DFT results

Formula, Space group, Case, Functional, Remark, Result
Hf2NbGa, P4/mmm, -, PBEsol, -, C13 98.20 GPa; C33 168.9 GPa; C44 69.12 GPa; Poisson's ratio (Hill) 0.336; v_L (polycrystal) 4.077 km/s; isotropic aggregate V_S 2.027 km/s
In3BiSe6, P2_1/m, "(010) slab, 4.1 Å thick film", r2SCAN+rVV10, -, electron affinity χ 4.1 eV
CuMoTiHf, P4mm, -, PBEsol, -, V/N 16 A^3/atom
HPbOI, Pnma, -, HSE06, -, formation energy -1.0 eV atom⁻¹
SnIn, P-6m2, "cadmium dopant on an indium site (Cd_In), 1 of 18 replaced", r2SCAN, -, substitution energy 0.1 eV
GeTe, -, "(100) film, about 12 Å thick, with Sn for the outermost Ge", PBEsol, doubtful, WF 3.5 eV
Al4Rh3, R-3m, "(0001) slab, 20.2 Å thick film", MACE-MPA-0 (machine-learned potential), -, surface formation energy 1.4 J/m2
Ta15MoSi8, Imm2, -, r2SCAN+SOC, -, density of states N(E) averaged over approximately E_F ± 0.4 eV 0.520 states/eV per atom
V2Nb3CN4, P3m1, "neutral niobium-on-vanadium antisite defect (Nb_V) (next to 3 C and 3 N), calculated in a cell of 40 atoms", r2SCAN, -, density of states N(E) averaged over approximately E_F ± 0.4 eV 0.364 states/eV per atom
Ca3Au9Sn2, C2/m, -, HSE06, doubtful: it includes the strain energy of another functional's geometry, formation energy -0.5 eV atom⁻¹
Au6MgBa2Si, R-3m, -, HSE06, doubtful: it includes the strain energy of another functional's geometry, formation energy -0.5 eV atom⁻¹
disilicon carbide (Si2C), P2/m, "(010) slab, 7.7 Å thick film", HSE06, doubtful: it includes the strain energy of another functional's geometry, surface formation energy 2.0 J/m2
BaSrBi2O6, Cm, -, r2SCAN, -, V/N 16 A^3/atom
AsSb3P2, Cm, -, r2SCAN+D4, doubtful: it includes the strain energy of another functional's geometry, formation energy 0.1 eV atom⁻¹
Y2Mg9Sr, C2/m, "lead dopant on a magnesium site (Pb_Mg) (site 2 of 3), 1 of 27 replaced", r2SCAN, doubtful: it includes the strain energy of another functional's geometry, substitution energy -0.9 eV
Ti2CoZn, P4/mmm, "Ni substituting for Zn, 1 in 8", PBEsol, -, density of states N(E) averaged over approximately E_F ± 0.4 eV 1.066 states/eV per atom; spin polarization near the Fermi level 1.34 %; total magnetic moment per cell 1.371 μB; maximum atom-resolved spin moment 0.512 μB
K2O6IBr, R3m, -, SevenNet-0 (machine-learned potential), -, V/N 19 A^3/atom
Fe9Ta2Sc, C2/m, "niobium dopant on a tantalum site (Nb_Ta), 1 of 6 replaced", HSE06, doubtful, substitution energy 0.1 eV
PtY3Mg3Si2, P-62m, "neutral silicon interstitial (Si_i), calculated in a cell of 27 atoms", rev-vdW-DF2, -, density of states N(E) averaged over approximately E_F ± 0.4 eV 0.398 states/eV per atom
CoPdZn2, P4/mmm, "(110) surface, 4.1 Å film", PBEsol, -, WF 4.5 eV
MgPtO3, R3c, -, PBEsol, -, calculated largest eigenvalue gap in the neighborhood of the Fermi level 1.278 eV; calculated energy separation between the highest filled and lowest empty states 1.278 eV
ReAcMgO6, P312, "(11-20) slab, 10.5 Å thick film", HSEsol, -, valence band maximum below the vacuum level 7.2 eV
RhMgSi2, Cmcm, "(010) slab, 13.4 Å thick film", HSE06, -, density of states N(E) averaged over approximately E_F ± 0.2 eV 0.226 states/eV per atom
Bi2Te2S, P-1, "Sb substituting for Bi (3-fold site), 1 in 12", vdW-DF3-opt1, -, calculated energy separation between the highest filled and lowest empty states 0.147 eV
PbCdCa, P-62m, -, r2SCAN, -, cell parameter a 7.799 Å; c-axis lattice parameter 4.750 Å; density ρ 7.161 g/cm³; nearest-neighbor distance averaged over all atoms 3.100 Å; closest atom–atom distance 2.974 Å
Y2MgS4, Cmc2_1, "neutral sulfur interstitial (S_i), pure-element reservoirs, 42-atom supercell", r2SCAN, -, formation enthalpy 1.5 eV
CuPd3Ba8, R-3m, "neutral palladium interstitial (Pd_i), pure-element reservoirs, 24-atom supercell", PBEsol, -, formation enthalpy -0.8 eV
IST (In3SbTe2), P-3m1, -, r2SCAN, -, density of states N(E) averaged over approximately E_F ± 0.2 eV 0.269 states/eV per atom
AlAuSeS, Cm, -, LDA, doubtful, m_h* (harmonic average over directions) 0.549 m0
ZnTl2MgF6, P4/mmm, -, PBEsol, -, C13 58.98 GPa; C33 122.4 GPa; C44 37.65 GPa; Poisson's ratio (Hill) 0.311
InAuZr, -, "(10-10)-cut slab, ≈12-Å-thick layer with the outermost Au substituted by Pd, indices in the ordered crystal's lattice basis", PBEsol, -, nearest-neighbor distance averaged over all atoms 2.749 Å; geometric thickness (center to center of the outermost atoms) 10.62 Å; first-neighbor distance from a substitutional site to the film's host atoms 2.674 Å
Hg2Cd3Se5, Cm, "phosphorus dopant on a selenium site (P_Se) (site 3 of 5), 1 of 15 replaced", r2SCAN+D3(BJ)-ATM, -, substitution energy 2.0 eV